Calculated properties

Calculations on P substituting for S (PS) in CuGaSTe (space group Cc, no. 9) with derived from HSE06 and from a hydrogen-like model (on r2SCAN's band mass) yield a distance from the dopant's acceptor transition level to the nearer of the VBM and CBM of 0.04 eV.

Calculations on As₂Bi₄Se₃ (space group P3̄m1, no. 164) with r2SCAN+rVV10 yield a net magnetic moment μ of 0.00 μB per atom.

Calculations on B₄C₂LaTh (space group R3̄m, no. 166) with r²SCAN yield a ΔH_f of -0.57 eV per atom.

Calculations on Ca3MgCdO5 (space group P1) with r²SCAN yield a density of 4.40 g/cm3, a decomposition energy ΔE_d (compound minus competing phases) of 53 meV atom⁻¹ and a cohesive energy (E_coh) of 5.06 eV per atom.

With r2SCAN+rVV10, we obtain for H₂O₄RhTl (space group Pc, no. 7) a density of 7.27 g/cm3, a decomposition energy ΔE_d (compound minus competing phases) of 35 meV atom⁻¹ and a cohesive energy (E_coh) of 4.00 eV per atom.

Calculations on Co3RhSn4 (space group P-62m) with r²SCAN yield a net magnetic moment μ of 0.00 μB per atom.

Calculations on Al₃O₈Zn₃ (space group R3̄m, no. 166) with r²SCAN yield a calculated bandgap of 0.00 eV.

Calculations on B₂Co₂Sc (space group I4/mmm, no. 139) with r²SCAN yield a bulk modulus of 185 GPa.

With HSE06, we obtain for pyrochlore O₇Sm₂Zr₂ (remark: 4f levels left out) a calculated smallest direct gap of 4.89 eV.

Calculations on Ac₂O₇Th₂ (space group Fd3̄m, no. 227) with r2SCAN+rVV10 yield a bulk modulus of 134 GPa.

Calculations on Nd8V7SiO32 (space group I222) with r²SCAN yield a bulk modulus of 128 GPa.

Calculations on Ba₄Ga₈Ge₁₅ (space group I4̄2m, no. 121) with HSE06 yield a calculated bandgap of 0.71 eV.

With r²SCAN, we obtain for B₈CdCo₈Mg (space group P2₁/m, no. 11) a bulk modulus of 198 GPa.

Calculations on Ca3Ga2Sn3O12 (space group I41/acd) with r²SCAN yield a modulus of rigidity of 64 GPa and a Young's modulus E of 165 GPa.

With HSE06, we obtain for ordered RuSe₁.₅S₀.₅ (space group P2₁, no. 4) a calculated bandgap of 1.51 eV.

With HSE06, we obtain for CCsPr₃Te₃ (space group P6₃/m, no. 176) (remark: 4f levels left out) a calculated smallest direct gap of 0.26 eV.

With r²SCAN, we obtain for BaSSe₃Sn₂Sr (space group P2₁, no. 4) an atomic volume of 31.5 A^3/atom.

With r2SCAN+rVV10, we obtain for the Mg₁₂Mn₄Pd₈Rh₉Sr₂ (0001) surface (space group R3m, no. 160) a surface formation energy of 1.07 J m-2.

Calculations on CuIn₂Pt₂SbZr₃ (space group Amm2, no. 38) with r²SCAN yield a density of 10.23 g/cm3, a decomposition energy ΔE_d (compound minus competing phases) of 157 meV atom⁻¹, a cohesive energy (E_coh) of 5.10 eV per atom and a density of states at the Fermi level of 0.47 per eV per atom.

Calculations on AuCsSe₂Te (space group C2/m, no. 12) with r2SCAN+rVV10 yield a density of 6.14 g/cm3 and a cohesive energy (E_coh) of 3.04 eV per atom.

Calculations on GdLa₃O₂₄W₆ (space group P1, no. 1) with HSE06 yield a calculated smallest direct gap of 5.40 eV.

Calculations on AgBe₃Ni₈Si₄ (space group Pm3̄m, no. 221) with r²SCAN yield an atomic volume of 10.4 A^3/atom.

Calculations on the Ni₅Si₄ (110) surface (space group P2₁/m, no. 11) (no spin) with r²SCAN yield a surface formation energy of 1.93 J m-2.

Calculations on AlAu₂Fe₇ (space group Pmma, no. 51) with r²SCAN yield a ΔH_f of -0.05 eV per atom.

Calculations on Ag₂GeHgS₃Se (space group Cm, no. 8) with r²SCAN yield a ΔH_f of -0.28 eV per atom.

With r2SCAN+rVV10, we obtain for Mg₂N₂Sr (space group P3̄m1, no. 164) a ΔH_f of -0.93 eV per atom.

Calculations on C₃₂Co₈ILi₇O₃₂ (space group R3m, no. 160) with r²SCAN yield an atomic volume of 17.2 A^3/atom.

Calculations on the AlGeLaO₆Sr (100) surface (space group P4/nmm, no. 129) with r²SCAN yield a surface formation energy of 1.48 J m-2.

With r2SCAN+rVV10, we obtain for the BaF₄Mg (010) surface (space group Cmc2₁, no. 36) an IP of 8.65 eV.

Calculations on ScZr2Ta3C6 (space group C2/m) (slab: large) with r²SCAN yield a ΔE_H* (r2SCAN) of -0.35 eV, a ΔE_S* (r2SCAN) of -1.15 eV and an E_ads(H) − E_ads(S) (r2SCAN) of 0.81 eV.

Calculations on Ir₁₆LiO₄₈Y₇ (space group P31m, no. 157) with r²SCAN yield a modulus of rigidity of 53 GPa and a Young's modulus E of 142 GPa.

Calculations on kusachiite (Bi₂CuO₄) with r2SCAN+U+rVV10 yield a modulus of rigidity of 29 GPa and a Young's modulus E of 76 GPa.